Simulation summary

## (11-20)-oriented trigonal CsMnBiCl6 surface [P312, trigonal], 6.8 Å film
PBEsol+DMFT results
calculated band gap: 4.39 eV

## rhombohedral NaLiMn2Cl6 [R3, rhombohedral]
r2SCANh results
calculated band gap: 4.71 eV